- Al7ScN8 [Cm], Al 2p level, reference: aluminium, in space group 225: DFT (r2SCAN) binding energy from the valence band top 71.31 eV, binding energy shift -1.39 eV, initial state part of the shift -3.17 eV, screening part of the shift 1.78 eV